1. SiO2 (space group No. 5): HSE calculated energy gap 7.71 eV; vs experiment: SiO2 (phase not stated): band gap 9.0 eV (300 K)